First-principles data

With rev-vdW-DF2, we obtain for solid Gd(C12H22NO2)3 (C12H22NO2 has SMILES CCC(C=C([O-])C(C)(C)C)=NCCOC) (molecular crystal, SG P$\bar{1}$, 2 f.u./primitive cell, hypothetical packing modeled on the Nd analog) (remark: this method missed its lab check on differences between like compounds) a zero-point energy change on sublimation of -0.8 kJ mol⁻¹.

With rev-vdW-DF2, we obtain for the sublimation Al3(C6H18PSi2)3H6(s) → Al3(C6H18PSi2)3H6(g) (C6H18PSi2 has SMILES C[Si](C)(C)[P-][Si](C)(C)C) (molecular crystal, space group P63) (remark: this method missed its lab check on differences between like compounds) a zero-point energy change on sublimation of -4.2 kJ mol⁻¹.

With rev-vdW-DF2, we obtain for solid Cr(C8H12BN)(CO)3 (C8H12BN has SMILES C1=CB2CCCCN2C=C1) (P21/c molecular crystal with 4 formula units in the primitive unit cell) (remark: this method missed its lab check on differences between like compounds) a zero-point energy change on sublimation of -3.9 kJ mol⁻¹.

Calculations on solid Ca(C9H10BN6)2 (C9H10BN6 has SMILES c1cnn([BH-](n2cccn2)n2cccn2)c1) (molecular crystal, SG P21/c, 4 f.u./primitive cell, hypothetical packing modeled on the Sr analog) with rev-vdW-DF2 (remark: this method missed its lab check on differences between like compounds) yield a zero-point energy change on sublimation of -5.7 kJ mol⁻¹.

Calculations on solid Tl(acac) (molecular crystal, space group Iba2, 4 formula units per primitive cell) with rev-vdW-DF2 (remark: this method missed its lab check on differences between like compounds) yield a zero-point energy change on sublimation of -2.9 kJ mol⁻¹.